First-principles data

Formula, Space group, Case, Theory, ∫(ρ↑ − ρ↓) dV over the atom's Voronoi cell [electrons]
4H-SiC, "P6₃mc, No. 186", "O dopant on a C site neighboring a Ti dopant on a Si site, 4H polytype, charge -1, spin 1/2, on the hexagonal site of C and the quasi-cubic site of Si, about Cs symmetry, nucleus: C with 3 Si at 1.84 to 1.86 Å and 1 Ti at 2.30 Å, 2.3 Å from the atom with the most spin", r2SCAN on HSE06 geometries, 0.007